Simulation summary

crystal; symmetry; case; theory; result
NbSnS4; P3m1; neutral Nb vacancy, 24-atom cell; PBE+D3(BJ); density of states within about 0.4 eV of the Fermi level 0.199 states/eV per atom
InAlAsSb; R3m; Ge substituting for Al, 1 in 7; PBE; density of states within about 0.4 eV of the Fermi level 0.141 states/eV per atom
BaGa2H2; P-3m1; -; AM05; density of states within about 0.4 eV of the Fermi level 0.071 states/eV per atom
IrTeSe; #8; -; PBE; "density of states within about 0.4 eV of the Fermi level 0.275 states/eV per atom; energy of mixing from IrTe2 and IrSe2 in the C2/m structure 17.92 meV/atom"